Computed values

compound	system	theory	remark	continuum solvation component of the Gibbs free energy barrier at 25 °C [kJ mol⁻¹]	zero-point correction to the Gibbs free energy barrier at 25 °C [kJ mol⁻¹]	thermal enthalpy contribution to the Gibbs free energy of activation at 25 °C [kJ mol⁻¹]	−TΔ‡S (25 °C) [kJ mol⁻¹]
aqueous WO2(OH)-OWO2OH + OH⁻ reaction (W–O cleavage, WO3 cluster model)	reactants plus 4 explicit H2O, etchant conc. 1 M, hydrolysis route	ωB97M-V/SMD//B3LYP-D4	this method missed its lab check; the metal has fewer neighbors than in many solids, so may react far more easily than its film; the metal may hold too few waters; ωB97M-V's barriers on metals are below measured ones; forms with a further bridge, which can be much lower, were left out	12.1	-5.2	0.8	-4.3